DFT results

Task: estimate the DFT (r2SCAN) result for N_i in ordered Hf0.5Zr0.5O2 (P21, #4) (atomically ordered alloy).
Answer: QTAIM charge of the N atom with the defect in the +2 charge state 0.10 e